According to HSE06+D3, TlAt (space group Cmcm) has an average volume per atom of 38 Å^3/atom.
According to OFR2, tetragonal Fe₅As₄ (space group I4/m) has an average volume per atom of 14 Å^3/atom.
At the rev-vdW-DF2 level, Nb3SbTe3Se2 (space group Cm) shows an average volume per atom of 24 Å^3/atom.
At the r2SCAN level, rhombohedral MgZnSi₂O₆ (space group R3) shows an average volume per atom of 8 Å^3/atom.